First-principles data

Q: What does HSE06+D3 give for Sr₃Sc₂O₅I₂ (I4/mmm)?
A: The average volume per atom is 19 A^3/atom.

Task: estimate the DFT-r2SCAN result for the (001) facet of lithium indium tin oxide LiInSnO₄ (Imma).
Answer: surface energy γ 1.1 J/m2

Q: What does anisotropic Eliashberg theory in r2SCAN give for praseodymium monosilicide (Pnma)?
A: The anisotropic Eliashberg T_c (r2SCAN, with any spin-orbit correction) is 0.4 K.

Q: What does r2SCAN, from the optical spectrum give for Sc2HfSe4 (Cmmm)?
A: The intraband plasma frequency is 4.05 eV.

Task: estimate the DFT-r2SCAN result for the (001) facet of silver cadmium indium sulfide AgCd₂InS₄ (Cm) (alt. termination) (remark: may be polar).
Answer: surface energy γ 0.5 J/m2

Task: estimate the DFT-r2SCAN result for the (0001) facet of CaMgTl intermetallic (P6̄2m).
Answer: surface energy γ 0.7 J/m2

Task: estimate the r2SCAN, for the best-conducting or the mean polarisation result for La₄Mg₃Co₂ intermetallic (P2/m).
Answer: ħω_p of the lowest plasmon (most conductive polarisation or polarisation average) 11.19 eV

Task: estimate the DD-r2SCANH with spin-orbit coupling result for AsN₉ (P2₁/c).
Answer: DD-r²SCANH E_g(min. direct) − E_g(fundamental) 0.05 eV